Computed values

Heusler Pd2LiGe, -3% uniaxial strain parallel to [001]; r2SCAN; ρ0λ within the basal plane 7.523 10⁻¹⁶ Ω m²; ρ0λ along c 8.560 10⁻¹⁶ Ω m²
RhRu (P-3m1); PBE; ρ0λ within the basal plane 4.396 10⁻¹⁶ Ω m²; ρ0λ along c 6.337 10⁻¹⁶ Ω m²
Ga2PAs (R-3m), in the unit cell of Al2PAs; PBEsol; ρ0λ within the basal plane 7.980 10⁻¹⁶ Ω m²; ρ0λ along c 8.139 10⁻¹⁶ Ω m²
Li (Im-3m), -2.25% biaxial strain in the (111) plane; PBEsol; ρ0λ within the basal plane 9.147 10⁻¹⁶ Ω m²; ρ0λ along c 9.304 10⁻¹⁶ Ω m²; total energy per atom referenced to zero strain 1.699 meV per atom; direction-averaged in-plane stress σip (positive for tension) -0.693 GPa
Mo2W (I4/mmm), in the unit cell of TiMo2; r2SCAN; ρ0λ within the basal plane 7.322 10⁻¹⁶ Ω m²; ρ0λ along c 6.843 10⁻¹⁶ Ω m²
alpha-Pt2Si, (001) biaxial strain, ε∥ = +3%, ε⊥ = 0; PBEsol; ρ0λ within the basal plane 17.06 10⁻¹⁶ Ω m²; ρ0λ along c 6.638 10⁻¹⁶ Ω m²; total energy per atom referenced to zero strain 43.19 meV per atom; direction-averaged in-plane stress σip (positive for tension) 13.83 GPa
Y2C (R-3m), -3% uniaxial strain parallel to [0001]; r2SCAN; ρ0λ within the basal plane 19.26 10⁻¹⁶ Ω m²; total energy per atom referenced to zero strain 7.477 meV per atom; longitudinal stress in uniaxial tension (+) or compression (−) -3.542 GPa
AgTi2 (I4/mmm); r2SCAN; ρ0λ within the basal plane 18.10 10⁻¹⁶ Ω m²; ρ0λ along c 10.85 10⁻¹⁶ Ω m²
IrPt3 (P-6m2); r2SCAN; ρ0λ within the basal plane 4.456 10⁻¹⁶ Ω m²; ρ0λ along c 6.420 10⁻¹⁶ Ω m²
L12 Al3Sc (Pm-3m), +2.4% isotropic strain within the (111) plane; PBEsol; ρ0λ within the basal plane 12.80 10⁻¹⁶ Ω m²; ρ0λ along c 13.22 10⁻¹⁶ Ω m²; total energy per atom referenced to zero strain 11.72 meV per atom; direction-averaged in-plane stress σip (positive for tension) 4.436 GPa
CoNiSi2 (P4/mmm); r2SCAN; ρ0λ within the basal plane 8.629 10⁻¹⁶ Ω m²; ρ0λ along c 11.18 10⁻¹⁶ Ω m²
L12 Pd3La, -2.4% isotropic strain within the (001) plane; r2SCAN; ρ0λ within the basal plane 19.06 10⁻¹⁶ Ω m²; ρ0λ along c 18.14 10⁻¹⁶ Ω m²; total energy per atom referenced to zero strain 11.22 meV per atom; direction-averaged in-plane stress σip (positive for tension) -4.470 GPa